Calculated properties

HfSeS in Cm was studied in PBE+D3(BJ), where its mean nearest-neighbour (NN) distance of selenium for a coordination number of 3 equals 2.670 angstrom and its mean nearest-neighbour (NN) distance of sulfur for a coordination number of 3 equals 2.540 angstrom.
Ge8S4TeSe3 in Cm was studied in rev-vdW-DF2, where its mean nearest-neighbour (NN) distance of selenium for a coordination number of 3 equals 2.602 angstrom and its mean nearest-neighbour (NN) distance of tellurium for a coordination number of 3 equals 2.756 angstrom.
Within DFT (PBEsol), ordered Sb2SeS0.5Te1.5 in C2/m, No. 12 is found to have a mean nearest-neighbour (NN) distance of selenium for a coordination number of 3 of 2.804 angstrom and a mean nearest-neighbour (NN) distance of sulfur for a coordination number of 3 of 2.906 angstrom.
Within PBE+D3(BJ), ordered HfSTe0.75Se0.25 in Cm, No. 8 is found to have a mean nearest-neighbour (NN) distance of selenium for a coordination number of 3 of 2.681 angstrom and a mean nearest-neighbour (NN) distance of tellurium for a coordination number of 3 of 2.884 angstrom.